| Crystal | Symmetry | Functional | Largest thickness-shear coupling k² [%] | Largest effective e_31 of a substrate-clamped film [C/m²] | Largest energy harvesting figure of merit e_31,f²/ε [GPa] |
|---|---|---|---|---|---|
| Bi2CoAlO6 | No. 146 | r2SCAN+U | 23.9 | 3.18 | 15.3 |
| cubic BAs | F-43m | DFT (r2SCAN) | 0.3 | 0.19 | 0.4 |
| SrLaON | R3m | DFT (r2SCAN) | 21.4 | 2.27 | 13.0 |
| Ba3SrZn2W2O12 | No. 160 | DFT (r2SCAN) | 0.4 | 0.34 | 0.37 |
| Tl2HgSnTe4 | No. 121 | r2SCAN+rVV10 and r2SCAN | 0.6 | 0.17 | 0.11 |
| HgZnSe2 | No. 33 | r2SCAN+rVV10 and r2SCAN | 1.6 | 0.35 | 0.9 |
| AgAlTeSe | No. 9 | r2SCAN+rVV10 and r2SCAN | 2.6 | 0.24 | 0.7 |
| V5W3O20 | No. 1 | r2SCAN+U and HSE06 | 5.1 | 0.68 | 3.7 |